{"compound": "In3AlAs4", "space_group": "R3m", "system": "+0.8% uniaxial strain along [11-20]", "method": "PBEsol", "lowest zone-center optical phonon frequency (negative if imaginary) [cm^-1]": 35.47}
{"compound": "Y2AgGe", "space_group": "Amm2, No. 38", "method": "AM05", "lowest zone-center optical phonon frequency (negative if imaginary) [cm^-1]": 84.06}
{"compound": "ordered In0.8Al0.2P", "space_group": "I-4m2, No. 119", "method": "GFN1-xTB (tight binding)", "lowest zone-center optical phonon frequency (negative if imaginary) [cm^-1]": 47.43}
{"compound": "PbNbP2O8", "space_group": "C2/m, No. 12", "system": "on the lattice of BaNbP2O8", "method": "SevenNet-0 (machine-learned potential)", "lowest zone-center optical phonon frequency (negative if imaginary) [cm^-1]": -56.34}
{"compound": "FeC2N2S2", "space_group": "C2/m, No. 12", "system": "+0.75% uniaxial strain along [100]", "method": "rVV10", "remark": "not the ground state", "lowest zone-center optical phonon frequency (negative if imaginary) [cm^-1]": 119.0}
{"compound": "BaMg2As2O8", "space_group": "R-3, No. 148", "method": "r²SCAN", "lowest zone-center optical phonon frequency (negative if imaginary) [cm^-1]": 78.47, "mean phonon thermal conductivity κph at a temperature of 300 K [W m-1 K-1]": 3.380, "κL perpendicular to c at 300 K [W m-1 K-1]": 4.248, "κL along the c axis at 300 K [W m-1 K-1]": 1.645, "isotopically pure lattice thermal conductivity κ_pure at 300 K, averaged over x, y and z [W m-1 K-1]": 3.403}
{"compound": "HgZn8", "space_group": "I4/mmm, No. 139", "method": "PBEsol", "lowest zone-center optical phonon frequency (negative if imaginary) [cm^-1]": 48.51}
{"compound": "BaCu2Si", "space_group": "Pmmn", "method": "HSE06", "lowest zone-center optical phonon frequency (negative if imaginary) [cm^-1]": 55.50}